crystal, symmetry, system, expt., method, remark, result
scandium indium telluride ScInTe3, Cmc21, substitutional vanadium impurity at the Sc site, -, the study of a defect in HSE06 (with r2SCAN+rVV10's lattice and size correction), -, "defect's acceptor level by HSE06, above the valence-band top 0.27 eV; defect's deepest level by HSE06, from the nearer band edge 0.27 eV"
LuScB2O6, R-3, -, -, hybrid DFT (HSE06), -, calculated least direct gap 6.59 eV
ordered ScSe0.8S0.2, R-3m, -, -, DFT (r2SCAN), -, formation energy -1.86 eV/atom
Zr-Ti-Co-Ga compound Zr2Ti2Co2Ga5, P2/m, -, -, DFT (r2SCAN), -, formation energy -0.46 eV/atom
ThGeO4, I41/amd, "(100) surface, against: GaAs", -, "G0W0 from r2SCAN, with the vacuum from r2SCAN", -, ionisation energy by G0W0 8.95 eV; electron affinity by G0W0 2.22 eV
Ti2WB2, P4/mbm, (201) surface, -, DFT (r2SCAN), -, work function 4.32 eV
HfZn, Pm-3m, (310) surface, -, DFT (r2SCAN), -, work function 3.97 eV
La-Ir-In compound LaIr2In7, I4/mmm, (103) surface, -, DFT (r2SCAN), -, work function 3.40 eV
SrGe4O9, P321, interstitial Co, -, DFT (r2SCAN), with the framework broken, binding energy of one added Co atom -2.46 eV
Ti-W compound TiW3, Immm, (112) surface, -, DFT (r2SCAN), -, surface energy 3.08 J/m2
spinel Rh2MgO4, Fd-3m, (100) surface, -, DFT (r2SCAN), may be polar, surface energy 1.93 J/m2
MgGaO(BO3), Pnma, (010) surface, -, band alignment in G0W0 (on r2SCAN's bands), -, ionisation energy by G0W0 7.81 eV; electron affinity by G0W0 1.21 eV
HfTi2, P6/mmm, -, -, DFT (r2SCAN), -, bulk modulus 105 GPa
orthorhombic CaGeO3 perovskite, -, (100) surface, -, DFT (r2SCAN), -, surface energy 1.33 J/m2
barium palladium arsenide Ba3PdAs2, R-3m, -, -, DFT (r2SCAN), -, magnetic moment 0.00 μB/atom
iron nickel germanide FeNi12Ge3, Im-3m, -, -, DFT (r2SCAN), -, shear modulus 94 GPa; Young's modulus 246 GPa
Sc6TeO12, R-3, -, -, hybrid DFT (HSE06), -, calculated least direct gap 5.40 eV
yttrium magnesium sulfide Y2MgS4, Pnma, -, -, DD-RSH-CAM with spin-orbit coupling, -, calculated excess of the least direct gap over the band gap by DD-RSH-CAM 0.00 eV
Ag2Cd(CO3)2, R-3, -, -, hybrid DFT (HSE06), -, volume 12.5 Å³/atom
zirconium oxide ZrO2, Pca21, -, ZrO2 (phase not stated): band gap 5.8 eV (gate oxide), hybrid DFT (HSE06), -, calculated band gap 5.50 eV
Ti6Ni7Al16, Fm-3m, "neutral Ti vacancy, Ti-rich", -, DFT (r2SCAN), -, formation energy 2.74 eV
Gd-Pd-Ga compound GdPd2Ga, Pnma, -, -, DFT (r2SCAN), the magnetic order is undecided, magnetic moment 1.83 μB/atom
Y2O2Te, I4/mmm, "(100) surface, atoms: as cut", -, band alignment in G0W0 (on r2SCAN's bands), -, ionisation energy by G0W0 5.33 eV; electron affinity by G0W0 3.08 eV
Tl2GeS3, P-1, -, band gap 2.3 eV, hybrid DFT (HSE06), -, calculated band gap 2.60 eV
zinc tungsten oxide Zn2WO4, C2/c, substitutional Ag impurity at the Zn site, -, "the study of a defect (r2SCAN, against HSE06's band edges)", -, "defect's formation energy in mid-gap, under the growth that favours it 0.75 eV; defect's formation energy in mid-gap on its cheapest site, under the growth that favours it 0.75 eV"
Pr-Ni-Ga compound Pr3Ni4Ga2, C2/m, -, -, DFT (r2SCAN), -, shear modulus 26 GPa; Young's modulus 73 GPa
Cu2HgSnTe2Se2, C2, -, -, HSEsol, -, magnetic moment 0.00 μB/atom
chalcopyrite SnCdSb2, -, interstitial Ag atom, -, "the study of a defect (r2SCAN+rVV10, against HSE06's band edges)", -, "defect's formation energy in mid-gap, under the growth that favours it 0.80 eV; interstitial's formation energy in mid-gap, from its element 0.79 eV"
potassium cadmium germanide KCdGe, P21/c, -, -, DFT (r2SCAN), -, density 4.45 g/cm³; energy above competing phases 78 meV/atom; cohesive energy 2.07 eV/atom; states at Fermi level 0.07 per eV per atom
Ca-Ni-Al compound CaNi2Al, Pmma, elements: metals, -, DFT (r2SCAN), -, energy of the cheapest swap of two unlike atoms 0.28 eV
bismuth magnesium telluride Bi2MgTe4, R-3m, (0001) surface, -, RPBE, -, adsorption energy of H by RPBE 1.42 eV
In5As3Se3, Cm, carriers: holes, -, "HSE06 with spin-orbit coupling where it matters, at 300 K", -, density-of-states mass of the holes in HSE06 0.63 mₑ